r2SCAN+rVV10 run on C5H4BrNO (space group Pna21, orthorhombic) finished: H–O nearest-neighbor distance = 1.02 Å, C–H nearest-neighbor distance = 1.08 Å, C–N nearest-neighbor distance = 1.31 Å, C–O nearest-neighbor distance = 1.33 Å, C–Br nearest-neighbor distance = 1.90 Å
DFT-r2SCAN run on Nb2VMo2 (space group R-3m, rhombohedral) finished: Nb–Mo nearest-neighbor distance = 2.71 Å, V–Mo nearest-neighbor distance = 2.73 Å